Computed values

Ti4TaN4 (I4/m) by r²SCAN => shear modulus 160 GPa, Young's modulus 401 GPa